Simulation summary

Calculations on the etch step (*O)3Si(OH) + HF(g) + H2O(g) → (*O)3SiF + H2O(g) + H2O(g) (HF replacing OH, with H2O as the proton's relay) on amorphous SiO2 surface with 1.4 free OH/nm² (at the Si atom initially coordinated to four O atoms at 1.62, 1.64, 1.64 and 1.66 Å, breaking the 1.62 Å bond, 1.45 nm² supercell) with r2SCAN+rVV10 (remark: a lower adsorbed state, with the proton already passed, may exist; one patch of a glass that a learned potential made; one site of one small amorphous model; other bonds change too; the surface is metastable, as it has a lower form) yield a zero-point correction to the activation barrier (from the adsorbed state) of -0.02 eV. With r2SCAN+rVV10, we obtain for the etch step (*Ge)2(*GeH)SiH + HCl(g) → (*Ge)2SiHCl + *GeH2 (HCl breaking the Si-Ge dimer bond; Ge in place of three of the site's Si neighbours) on Si(100)-(2×1), with one H on each dimer atom (1.18 nm² cell) a zero-point correction to the activation barrier (from the adsorbed state) of -0.04 eV, a zero-point correction to the transition-state energy (relative to the separated reactants) of -0.03 eV, a zero-point correction to the adsorption energy before reaction of 0.01 eV and a zero-point correction to the reaction energy (from the separated reactants to the product) of 0.06 eV. Calculations on the reaction SiCl4(g) → SiCl3* + Cl* (dissociative adsorption) at two neighbouring atoms of a step's edge (bare Si and bare Si) on otherwise H-covered 4H-SiC(000-1) with bilayer steps (2.62 nm² cell) with r2SCAN+rVV10 (remark: its electronic state is in doubt) yield a zero-point correction to the activation barrier (from the adsorbed state) of -0.03 eV. Calculations on the reaction SiH3* → SiH* + H2(g) (elimination from an adsorbed fragment; the group's H leaves with one of its own H atoms) at the two atoms of one dimer (Ge-SiH3 and Ge-H) on Si(001)-(2×1):H surface, apart from the reacting sites (lateral cell area of 2.36 nm²) with r2SCAN+rVV10 yield a zero-point correction to the activation barrier of -0.11 eV. Calculations on the etch step (*Ge)GeCl3 → *GeCl + GeCl2(g) (GeCl2 leaving; once the site has reacted with 2 HCl) on Ge(111), with one Cl on each top Ge atom (1.25 nm² cell) with r2SCAN+rVV10 (remark: includes the strain of a crowded layer; its electronic state is in doubt) yield a zero-point correction to the activation barrier of -0.03 eV. Calculations on the etch step (*N)2SiF2 + FNO(g) → (*N)SiF3 + *N(NO) (FNO breaking the Si-N back bond; once the site has reacted with 1 HF) on amorphous Si3N4 surface with 4.3 F/nm² and 4.3 NH/nm² (at the silicon atom that originally has 1.58 and 1.58 Å Si-F bonds and 1.72 and 1.74 Å Si-N bonds, losing the 1.72 Å bond, 1.16 nm² per cell) with r2SCAN+rVV10 (remark: one patch of a glass that a learned potential made; one site of one small amorphous model; the surface is metastable, as it has a lower form) yield a zero-point correction to the activation barrier (from the adsorbed state) of 0.01 eV, a zero-point correction to the transition-state energy (relative to the separated reactants) of 0.03 eV and a zero-point correction to the adsorption energy before reaction of 0.02 eV. With r2SCAN+rVV10, we obtain for the ligand transfer F* + HI → I* + HF, which hands I to a top Zr atom (originally bonded to 5 F and 3 O) on fluorinated m-ZrO2(-111), F areal density 18.0 × 10¹⁴ cm⁻² (A = 1.33 nm² per surface cell) (remark: the starting site has a lower form; the surface is metastable, as it has a lower form) a zero-point correction to the activation barrier (from the adsorbed state) of 0.08 eV, a zero-point correction to the transition-state energy (relative to the separated reactants) of 0.12 eV, a zero-point correction to the adsorption energy before reaction of 0.04 eV and a zero-point correction to the reaction energy (from the separated reactants to the separated products) of 0.06 eV.